First-principles data

Calculations on the niobium palladium silicide NbPdSi in P$\bar{6}$2m with r2SCAN meta-GGA yield an average volume per atom of 15.1 Å³ per atom. With HSE06 hybrid DFT, we obtain for a (110)-oriented surface of intermetallic Ru$_3$Ir$_2$NiAl$_2$ in P4/mmm (t$_{film}$ = 9.6 Å) an E$_{vac}$ − E$_F$ of 5.05 eV. With DFT-LDA, we obtain for intermetallic HfFeRhAl in F$\bar{4}$3m a near-Fermi-level density of states (DOS, window half-width ≈ 0.2 eV) of 0.117 states/eV per atom. With DFT (PBEsol), we obtain for CoPt5Cu4 in P4/mmm a total magnetic moment per atom of 0.27 μ_B/atom. Calculations on a (100)-oriented surface of intermetallic Rh$_2$Pd in I4/mmm (t$_{film}$ = 6.7 Å) with DFT (PBEsol) yield an E$_{vac}$ − E$_F$ of 4.77 eV. With SOGGA, we obtain for a nanosheet of Mo$_3$Nb$_2$S$_7$Se$_3$ in Cm (thickness 1 layer) (remark: doubtful) an electron affinity (EA) of 5.69 eV. Experimentally, undoped Sb2Te3 (R-3m) has a band gap of 0.3 eV (300 K). With rVV10, we obtain for Cu$_\text{Sb}$ in rhombohedral Sb$_2$Te$_3$ in R$\bar{3}$m (Cu doping level: 7.14%) a computed largest gap near E$_F$ of 0.249 eV and a computed energy separation between the highest filled and lowest empty states of 0.000 eV. With r2SCAN meta-GGA, we obtain for Zn substituting for Al (next to 12 Al) in AuAl7 in Fm-3m (1 in 56) an energy of substitution of 0.27 eV. With rev-vdW-DF2, we obtain for a (100)-cut slab of intermetallic Ta$_2$WMo$_6$ (thickness: approx. 12 Å, indexing: ordered cell, substitution: Nb for outermost Mo) a near-Fermi-level density of states (DOS, window half-width ≈ 0.2 eV) of 0.605 states/eV per atom. Calculations on the (100) surface of Sr2Pd2Ga in Immm (4.3 Å film) with r2SCAN meta-GGA yield a ⟨d$_{NN}$⟩ of 2.689 Å, a film thickness t from the outermost nuclear positions of 2.663 Å and a minimum distance between any two atoms of 2.387 Å. With r2SCAN meta-GGA, we obtain for neutral Vac$_\text{Pt}$ in intermetallic NbPt in P4/mmm (32-atom supercell, Nb-rich conditions) a formation energy E$_f$ of 2.16 eV. Calculations on Zr substituting for Hf in Heusler HfNi2Al in Fm-3m (1 in 8) with r2SCAN meta-GGA yield a near-Fermi-level density of states (DOS, window half-width ≈ 0.4 eV) of 0.651 states/eV per atom. Experimentally, SnO2 (P42/mnm) has an electron affinity of 4.8 eV. With r2SCAN meta-GGA, we obtain for a (101)-oriented surface of rutile SnO$_2$ (t$_{film}$ = 10.7 Å) an electron affinity (EA) of 6.21 eV. With DFT (PBEsol), we obtain for neutral O$_\text{i}$ in Pd$_3$Pt$_3$GeSi$_2$ in P3 (27 atoms/cell) a near-Fermi-level density of states (DOS, window half-width ≈ 0.4 eV) of 0.296 states/eV per atom. Calculations on Ba substituting for Sr in SrO2 in Cmcm (12.5% Ba) with HSE06 hybrid DFT yield a unit-cell parameter a of 5.231 Å, a b lattice parameter of 8.274 Å, a unit-cell parameter c of 4.943 Å, an average bond length at the dopant site (8 nearest neighbors) of 2.642 Å and a volume change per atom of 2.687 %. Calculations on a (100)-oriented surface of calcium copper fluoride Ca$_2$CuF$_8$ in C2/m (t$_{film}$ = 13.3 Å) with PBEsol+D3(BJ) yield an E$_{vac}$ − E$_F$ of 6.66 eV. With N12, we obtain for a (010)-oriented surface of gadolinium fluoride GdF$_3$ in Pnma (t$_{film}$ = 10.4 Å) (remark: doubtful: it includes the strain energy of another functional's geometry) an E$_{surf}$ of 0.46 J m-2. With HSE06 hybrid DFT, we obtain for a neutral Mn vacancy in MnGeCl4 in C2/m (36-atom cell) a computed largest gap near E$_F$ of 1.841 eV, a computed energy separation between the highest filled and lowest empty states of 1.300 eV, a net spin magnetic moment per cell of 23 Bohr magnetons and a maximum spin magnetic moment on a single atom of 4.575 Bohr magnetons. Calculations on the lanthanum tin iodide La$_2$SnI$_2$ in P$\bar{3}$m1 with rVV10 (remark: without LO-TO splitting) yield an ω$_{max}$(Γ) of 145 cm-1. Calculations on Ru$_\text{Ge}$ in thortveitite-type Sc$_2$Ge$_2$O$_7$ (1-in-6 replacement) with DFT-LDA (remark: doubtful: it includes the strain energy of another functional's geometry) yield an energy of substitution of 3.68 eV. Calculations on HfGeO$_4$ in I4$_1$/a with r2SCAN+rVV10 yield a formation energy from the elements of -2.90 eV atom⁻¹. Calculations on the (010) surface of Cs3NaTe4 in Immm (9.7 Å film) with WC yield an E$_{vac}$ − E$_F$ of 3.10 eV. With MS0, we obtain for neutral Vac$_\text{Se}$ in a sheet of tantalum selenide Ta$_5$Se$_2$ (28-atom supercell, Se-rich conditions) (remark: doubtful: it includes the strain energy of another functional's geometry) a formation energy E$_f$ of 2.36 eV. With HSE06 hybrid DFT, we obtain for a (100)-oriented surface of ordered In$_{0.4}$Al$_{0.6}$Sb in I$\bar{4}$m2 (t$_{film}$ = 4.5 Å) a computed energy gap of 1.79 eV. With r2SCAN meta-GGA, we obtain for neutral Pt$_\text{Ni}$ (next to 4 Fe, 3 Mn, 4 Ni and 1 Pt) in intermetallic MnFe$_2$Pt$_2$Ni$_5$ in C2/m (30-atom supercell, referenced to the pure elements) a formation energy E$_f$ of -0.42 eV. Calculations on Re$_\text{Mg}$ in pyrite-type MgO$_2$ (1-in-8 replacement) with vdW-DF (remark: doubtful: it includes the strain energy of another functional's geometry) yield an energy of substitution of 2.10 eV. Calculations on neutral Fe$_\text{Al}$ in iron aluminum fluoride FeAlF$_6$ in R$\bar{3}$ (32 atoms/cell) with PBE0 yield a computed largest gap near E$_F$ of 5.082 eV, a computed energy separation between the highest filled and lowest empty states of 5.082 eV, a net spin magnetic moment per cell of 25 Bohr magnetons and a maximum spin magnetic moment on a single atom of 4.306 Bohr magnetons. With DFT-LDA, we obtain for intermetallic Mn$_2$Pt$_2$Ni$_7$ in C2/m a total magnetic moment per atom of 1.04 μ_B/atom. With HSE12, we obtain for a (0001)-oriented surface of sodium scandium bromide Na$_3$ScBr$_6$ in P$\bar{3}$1c (t$_{film}$ = 19.4 Å) an electron affinity (EA) of 3.64 eV. With r2SCAN+SOC, we obtain for neutral Vac$_\text{Al}$ (next to 8 Al and 4 Cu) in intermetallic TaCuAl$_6$ in P4/mmm (32 atoms/cell) a near-Fermi-level density of states (DOS, window half-width ≈ 0.4 eV) of 0.459 states/eV per atom. Calculations on P$_\text{S}$ (site 1 of 4) in ordered W$_{0.5}$Mo$_{0.5}$S$_2$ in Cm (1-in-24 replacement) with r2SCAN+D3(BJ) yield a unit-cell parameter a of 12.29 Å, a b lattice parameter of 3.182 Å, a unit-cell parameter c of 5.510 Å, an average bond length at the dopant site (3 nearest neighbors) of 2.424 Å and a volume change per atom of -0.917 %. Calculations on a (001)-oriented surface of rock-salt GaTe (t$_{film}$ = 14.5 Å) with DFT-LDA (remark: doubtful: it includes the strain energy of another functional's geometry) yield an E$_{surf}$ of 0.50 J m-2.